Computed values

Task: estimate the r²SCAN result for Nb2CPb (P63/mmc, no. 194).
Answer: lowest optical-branch frequency at the BZ center (negative for an imaginary mode) 51.06 cm⁻¹

Task: estimate the GGA-PBEsol result for AgCdSb (F-43m, no. 216).
Answer: lowest optical-branch frequency at the BZ center (negative for an imaginary mode) 92.15 cm⁻¹

Q: What does rigid-ion Morse (force field) give for SnSiO4 (Cmmm) (+0.5% biaxial strain in the (010) plane)?
A: The lowest optical-branch frequency at the BZ center (negative for an imaginary mode) is -226.5 cm⁻¹.

Q: What does MACE-MPA-0 (machine-learned potential) give for K5Sr2P3 (Fmmm, no. 69)?
A: The lowest optical-branch frequency at the BZ center (negative for an imaginary mode) is 47.13 cm⁻¹.

Q: What does PBE+D3(BJ) give for hexagonal H2CdO2 (-1.5% [0001] uniaxial strain)?
A: The lowest optical-branch frequency at the BZ center (negative for an imaginary mode) is 236.1 cm⁻¹, the average high-frequency dielectric constant is 3.566, the static refractive index n(0) averaged over directions is 1.888 and the extraordinary minus ordinary refractive index is -0.213.
Experimentally, unstrained H2CdO2 (P-3m1) has a refractive index of 1.7 (at 589 nm, least principal value).

Task: estimate the MACE-MPA-0 (machine-learned potential) result for Ta2RuN3 (P-62m, no. 189).
Answer: lowest optical-branch frequency at the BZ center (negative for an imaginary mode) -42.91 cm⁻¹

Q: What does PET-OMat-S (machine-learned potential) give for ordered AlP0.25As0.25Sb0.5 (P1, no. 1)?
A: The lowest optical-branch frequency at the BZ center (negative for an imaginary mode) is 52.78 cm⁻¹.

Q: What does PET-OMAD-S (machine-learned potential) give for K3Cl2Br (I4/mmm, no. 139) (+2% [110] uniaxial strain)?
A: The lowest optical-branch frequency at the BZ center (negative for an imaginary mode) is 39.37 cm⁻¹.

Task: estimate the LDA result for 2H-CrSe2 (under biaxial strain of +2% in the (0001) plane, other dimensions fixed).
Answer: lowest optical-branch frequency at the BZ center (negative for an imaginary mode) 24.01 cm⁻¹

Q: What does Tersoff (force field) give for wurtzite GaAs (P63mc) (+2% biaxial strain in the (10-10) plane, other dimensions held)?
A: The lowest optical-branch frequency at the BZ center (negative for an imaginary mode) is 92.92 cm⁻¹.

Task: estimate the GFN1-xTB (tight binding) result for GeSi2N4 (Imma, no. 74) (-0.8% (001) biaxial strain).
Answer: lowest optical-branch frequency at the BZ center (negative for an imaginary mode) 106.5 cm⁻¹

Task: estimate the SevenNet-l3i5 (machine-learned potential) result for VRuSi (F-43m, no. 216).
Answer: lowest optical-branch frequency at the BZ center (negative for an imaginary mode) 278.2 cm⁻¹

Task: estimate the EAM (force field) result for CoNi7Al8 (Pmmm, no. 47).
Answer: lowest optical-branch frequency at the BZ center (negative for an imaginary mode) 110.9 cm⁻¹

Task: estimate the GGA-PBEsol result for rock-salt SrSe (Fm-3m, no. 225) (uniaxial ε_[001] = +2.4%, ε_⊥ = 0).
Answer: lowest optical-branch frequency at the BZ center (negative for an imaginary mode) 112.3 cm⁻¹, average high-frequency dielectric constant 5.344, static refractive index n(0) averaged over directions 2.312 and extraordinary minus ordinary refractive index -0.011
In the lab, unstrained SrSe (Fm-3m) shows a refractive index of 2.22 (at 589 nm). In the lab, unstrained SrSe (rock-salt, Fm-3m) shows an electronic permittivity of 4.8.

Task: estimate the PET-OMat-S (machine-learned potential) result for ZrWGe2Si2 (C2, no. 5).
Answer: lowest optical-branch frequency at the BZ center (negative for an imaginary mode) 102.4 cm⁻¹

Q: What does PET-OMat-S (machine-learned potential) give for ScAg2 (I4/mmm, no. 139)?
A: The lowest optical-branch frequency at the BZ center (negative for an imaginary mode) is 118.6 cm⁻¹.